Simulation summary

Formula & Case & Theory & Remark & Result \\
\hline
CH3CH adsorbed on Rh(211) & - & RPBE//rev-vdW-DF2 & the same calculation in rev-vdW-DF2 missed its lab check & formation energy (reference species: CH$_{4}$(g), H$_{2}$(g)) 1.63 eV \\
SiCl$_{2}$CH$_{3}$ on Si-terminated hexagonal MoSi$_{2}$(10$\bar{1}$1) & - & r2SCAN+rVV10//rev-vdW-DF2 & the same calculation in rev-vdW-DF2 missed its lab check & E$_{form}$ using CH$_{4}$, SiH$_{4}$, HCl and H$_{2}$ gases as references -2.32 eV \\
Al(N(CH$_{3}$)$_{2}$)3Cl on the Al termination of RuAl(100) & - & optB88-vdW//rev-vdW-DF2 & the same calculation in rev-vdW-DF2 missed its lab check & formation energy (reference states: Al(s), CH$_{4}$(g), NH$_{3}$(g), HCl(g), H$_{2}$(g)) -0.59 eV \\
AlH$_{3}$Cl adsorbed on the Al/Rh-terminated RhAl(110) surface & - & RPBE//rev-vdW-DF2 & the same calculation in rev-vdW-DF2 missed its lab check & ΔE$_{f}$ (vs. Al(s), HCl(g), H$_{2}$(g)) -2.58 eV \\
Sc(cyclo[CCHCHCHCH]) adsorbed on Al/Sc-terminated Al3Sc(111) precovered with 13.8 Al per nm² & slab cell with a surface area of 1.16 nm² & rev-vdW-DF2 & this method missed its lab check on clean surfaces; the surface itself rearranges & ΔE$_{f}$ (vs. Sc(s), CH$_{4}$(g), H$_{2}$(g)) 4.23 eV; shift in adsorption energy vs. the clean surface (positive if weaker) 0.11 eV \\
CHCO on Mo(321) & - & RPBE//rev-vdW-DF2 & the same calculation in rev-vdW-DF2 missed its lab check & reaction energy to form it from the gases CH$_{4}$, H$_{2}$O and H$_{2}$ 2.03 eV \\
one N atom replacing one O atom in a-Ga$_{2}$O$_{3}$ & O site originally coordinated by three Ga at 1.85, 1.85 and 1.96 Å, Fermi level at the CBM, relative to ½N$_{2}$ and ½O$_{2}$ & DFT-r2SCAN & a learned potential made the glass; not checked against measurements, and a related check on crystals missed; a single hole may be bound too weakly; one site in one model & formation energy in charge state 0 4.97 eV \\
interstitial hydrogen near the interface between amorphous HfO$_{2}$ and the underlying amorphous SiO$_{2}$ & 0.7 Å from interface 2 in a-SiO$_{2}$, bonded to 1 O for q = +1 and to 1 Hf for q = -1, E$_{F}$ at the VBM of a-HfO$_{2}$, relative to H$_{2}$ molecules & HISS & one site in one model; the H stays a proton, with its electrons on the stack's own atoms; not checked against measurements & defect formation energy in charge state 0 2.17 eV \\
O$_{2}$ as a molecular interstitial in an amorphous oxide with cation composition Ga:Zn = 2:1 & relative to gas-phase O$_{2}$ with the Fermi level at the bottom of the conduction band, in the configuration beside a void that for defect charge 0 is triplet O$_{2}$, one oxygen atom bonded to zinc at 2.34 Å and the other to no metal & DFT-HSE06 & a learned potential made the glass; not checked against measurements, and a related check on crystals missed; without dispersion; one site in one model; includes a lasting rearrangement of the glass & formation energy in charge state 0 1.19 eV \\
a-InGaZnO$_{4}$ with interstitial O & at a site where it rests at charge 0 as a peroxide ion, with O bonded to Ga at 1.85 Å, In at 2.28 Å, In at 2.29 Å, and O bonded to Zn at 1.96 Å, In at 2.22 Å, Fermi level at the conduction band minimum, against ½O2 & DD-PBE0 & a learned potential made the glass; not checked against measurements, and a related check on crystals missed; a single hole may be bound too weakly; one site in one model & formation energy in charge state -1 0.29 eV \\
Hf(HN(CH3)2)(N(CH3)2)2(NH) adsorbed on Hf/N-terminated HfN(100) & - & rev-vdW-DF2 & this method missed its lab check; the program warned about an electronic state & formation energy relative to Hf(s), CH$_{4}$(g), NH$_{3}$(g) and H$_{2}$(g) 0.25 eV \\
interstitial fluorine in amorphous indium zinc oxide (In:Zn = 1:1) & site where it relaxes to a fluoride ion in the -1 charge state, F coordinated to two Zn (2.10, 2.11 Å) and one In (2.29 Å), Fermi level at the CBM, referenced to ½F$_{2}$ & DFT-HSE06 & a learned potential made the glass; not checked against measurements; one site in one model & formation energy in charge state -1 -2.38 eV \\
CH$_{3}$N(C)CHCN(CH$_{2}$)CH$_{3}$ on Co(0001) & - & rev-vdW-DF2 & this method missed its lab check & reaction energy to form it from the gases CH$_{4}$, NH$_{3}$ and H$_{2}$ 6.63 eV \\
SiClOCH(CH$_{2}$N(CH$_{3}$)$_{2}$)(CH$_{3}$) on Si-terminated NiSi$_{2}$(111) & - & RPBE//rev-vdW-DF2 & the same calculation in rev-vdW-DF2 missed its lab check & formation energy (against CH4(g), NH3(g), H2O(g), SiH4(g), HCl(g) and H2(g)) 5.04 eV \\
NH$_{2}$NH on Cp-precovered Ru(0001) (1.9 Cp/nm²) & slab cell with a surface area of 1.59 nm² & RPBE//rev-vdW-DF2 & the same calculation in rev-vdW-DF2 missed its lab check on clean surfaces & formation energy (reference species: NH$_{3}$(g), H$_{2}$(g)) 1.56 eV \\
near-interface V_N in a pseudomorphic Al$_{0.25}$Ga$_{0.75}$N/GaN(0001) heterostructure & 0.9 Å into the GaN from interface 2, the N face, (000-1), of GaN against Al0.25Ga0.75N, at a site bonded to 1 Al + 3 Ga, Fermi level at the VBM of GaN, against N2 molecules & HISS & one site in one model; not checked against measurements & defect formation energy in charge state +3 -0.45 eV; defect formation energy in charge state +2 0.58 eV; defect formation energy in charge state +1 1.45 eV; defect formation energy in charge state 0 5.14 eV; defect formation energy in charge state -1 8.99 eV \\
Ta(NH$_{2}$)Br$_{3}$ adsorbed on the N-terminated (10$\bar{1}$1) surface of ε-TaN & - & rev-vdW-DF2 & this method missed its lab check; some starts fell apart, so it may be short-lived & formation energy relative to Ta(s), HBr(g), NH$_{3}$(g) and H$_{2}$(g) -7.31 eV \\
Ir(PF$_{3}$)$_{3}$ adsorbed on the Al/Ir-terminated IrAl(110) surface & - & optB88-vdW//rev-vdW-DF2 & the same calculation in rev-vdW-DF2 missed its lab check & formation energy relative to Ir(s), HF(g), PH$_{3}$(g) and H$_{2}$(g) -8.11 eV \\
c-C(CCH$_{2}$)CCCHCH on NiSi(111) with mixed Ni/Si termination & - & r2SCAN+rVV10//rev-vdW-DF2 & the same calculation in rev-vdW-DF2 missed its lab check & formation energy (reference species: CH$_{4}$(g), H$_{2}$(g)) 8.70 eV \\
interstitial H near the interface of amorphous SiO2 on amorphous InGaZnO4 & 1.5 Å into the amorphous SiO2 from interface 1, bonded to 1 O at charge +1, bonded to 1 In + 1 Zn at charge -1, Fermi level at the VBM of amorphous InGaZnO4, against H2 molecules & DFT-HSE06 & one site in one model; not converged with the cell's size; its depth differs with its charge; not checked against measurements & defect formation energy in charge state -1 4.57 eV \\
SiClOH on CsCl-type RuSi(110) terminated by both Ru and Si & - & r2SCAN+rVV10//rev-vdW-DF2 & the same calculation in rev-vdW-DF2 missed its lab check & E$_{form}$ using H$_{2}$O, SiH$_{4}$, HCl and H$_{2}$ gases as references -2.83 eV \\
Co(CH$_{3}$NC(CH$_{3}$)NCH$_{2}$) adsorbed at the Co/Si-terminated (110) face of CoSi$_{2}$ & - & rev-vdW-DF2 & this method missed its lab check & formation energy relative to Co(s), CH$_{4}$(g), NH$_{3}$(g) and H$_{2}$(g) 2.28 eV \\
Al(CH3)Cl adsorbed on Ni(111) & - & RPBE//rev-vdW-DF2 & the same calculation in rev-vdW-DF2 missed its lab check; some starts fell apart, so it may be short-lived & formation energy relative to Al(s), CH$_{4}$(g), HCl(g) and H$_{2}$(g) -1.30 eV \\
CH$_{3}$C adsorbed on the Si-terminated TaSi$_{2}$(10$\bar{1}$2) surface & - & RPBE//rev-vdW-DF2 & the same calculation in rev-vdW-DF2 missed its lab check & formation energy (reference species: CH$_{4}$(g), H$_{2}$(g)) 2.03 eV \\
N$_{2}$ as a molecular interstitial in an amorphous oxide with cation composition In:Zn = 1:2 & at a site next to a void, relaxing in charge state 0 to molecular N$_{2}$ with one N not bonded to any metal and the other bonded to In at 2.45 Å, Fermi level at the CBM, relative to N$_{2}$ gas & HISS & a learned potential made the glass; not checked against measurements; without dispersion; one site in one model & formation energy in charge state 0 1.30 eV \\
O-site N dopant in amorphous InGaZnO (In/Ga/Zn = 1/1/4) & O site coordinated by one Ga (1.84 Å), two Zn (1.99, 2.25 Å) and one In (2.18 Å) in the pristine host, Fermi level at CBM, relative to ½N$_{2}$ and ½O$_{2}$ & DD-PBE0 & a learned potential made the glass; not checked against measurements, and a related check on crystals missed; one site in one model & formation energy in charge state +1 6.42 eV; formation energy in charge state -1 3.33 eV \\
single hydrogen atom at an oxygen vacancy site in amorphous In-Ga-Zn oxide, cation ratio In:Ga:Zn = 1:2:1 & mean over 4 sites with 1 In + 1 Ga + 1 Zn around the site, Fermi level at the conduction band minimum, against ½O2 and ½H2 & DFT-HSE06 & a learned potential made the glass; not checked against measurements; some of its traps are shallow in r2SCAN, and may ionise in a larger cell & formation energy in charge state -1 4.17 eV \\
interstitial O$_{2}$ in an amorphous In–Ga–Zn oxide with atomic ratio In:Ga:Zn = 1:3:6 & next to a void, where at charge 0 it settles as triplet-state O$_{2}$, both O atoms lacking metal bonds, Fermi level at the bottom of the conduction band, O$_{2}$ gas as the reference state & DD-PBE0 & a learned potential made the glass; not checked against measurements, and a related check on crystals missed; without dispersion; one site in one model & formation energy in charge state 0 0.99 eV \\
interstitial F in amorphous In-Ga-Zn oxide (In:Ga:Zn = 2:1:2) & at a site where it rests at charge -1 as a fluoride ion, with F bonded to Ga at 1.95 Å, Zn at 1.95 Å, Zn at 2.25 Å, Fermi level at the conduction band minimum, against ½F2 & HSE06 (relaxed in HSE06) & a learned potential made the glass; not checked against measurements; one site in one model; includes a lasting rearrangement of the glass & formation energy in charge state -1 -2.56 eV \\
interstitial O in amorphous In-Ga-Zn oxide (In:Ga:Zn = 5:1:6) & at a site where it rests at charge 0 as a peroxide ion, with O bonded to Ga at 1.88 Å, In at 2.37 Å, and O bonded to Zn at 2.01 Å, Zn at 2.12 Å, In at 2.36 Å, Fermi level at the conduction band minimum, against ½O2 & HISS & a learned potential made the glass; not checked against measurements, and a related check on crystals missed; one site in one model; includes a lasting rearrangement of the glass & formation energy in charge state -2 -1.31 eV \\
NbCp adsorbed on Si-terminated NbSi2(10-12) & - & RPBE//rev-vdW-DF2 & the same calculation in rev-vdW-DF2 missed its lab check & ΔE$_{f}$ (vs. Nb(s), CH$_{4}$(g), H$_{2}$(g)) 4.38 eV \\
vacant O site near the junction of Al$_{2}$O$_{3}$ with the (001) surface of Si & 2.8 Å into the amorphous Al2O3 from interface 1, the upper (001) face of Si against Al2O3, at a site bonded to 3 Al, Fermi level at the VBM of Si, against O2 molecules & DFT-HSE06 & one site in one model; not checked against measurements & defect formation energy in charge state 0 6.49 eV \\